Computed values

| Crystal | Symmetry | Case | Theory | Result |
|---|---|---|---|---|
| YRu3SnSi | P-6m2, #187 | under biaxial strain of +3.6% in the (0001) plane | PBE+SOC | magnetic moment 0.00 μB/atom |
| ZrTe2 | P-3m1, #164 | under biaxial strain of +2% in the (0001) plane | LDA | electronic density of states near the Fermi level (within about 0.2 eV) 0.294 states/eV per atom; mean carrier speed at the Fermi energy 4.698 10⁵ m/s; E_strain 6.229 meV/atom; average in-plane normal stress (+ tensile, − compressive) 1.751 GPa |